## LaYNb2O8 (C2)
SevenNet-l3i5 (machine-learned potential) results
E_form: -3.09 eV/atom

## Cu3HgC (R-3m), indium-on-mercury substitution, 1 in every 7 substituted
PET-OMAD-S (machine-learned potential) results
substitutional energy: 0.13 eV

## MgCdTe2 (R3m), (11-20) surface, 9.2 Å film
HSE06@PBE results
ionisation energy: 6.01 eV

## wulfenite (PbMoO4) (I41/a), (001) surface, 6.2 Å film
RPBE results
ionisation energy: 6.95 eV

## LiAg3Pd2H4 (Amm2)
DFT-PBE results
remark: doubtful: it relaxed to a cell whose proportions differ from the given one's by over 8%
E_form: -0.04 eV/atom

## InP (110) surface, 4.2-Å-thick slab
DFT (LDA) results
remark: doubtful: it includes the strain energy of another functional's geometry
surface energy: 0.69 J/m2
experiment: surface energy = 0.86 J/m² ((110) face, fracture surface energy)

## fluorite-type SrF2 (110) surface, 6.0-Å-thick slab
DFT-PBEsol results
remark: doubtful: it includes the strain energy of another functional's geometry
surface energy: 0.60 J/m2
experiment: SrF2 (fluorite, Fm-3m): surface energy = 0.356 J/m² (controlled cleavage)

## smithsonite (ZnCO3), neutral missing zinc atom, relative to the pure elements, supercell of 40 atoms
DFT-PBEsol results
E_form: 5.36 eV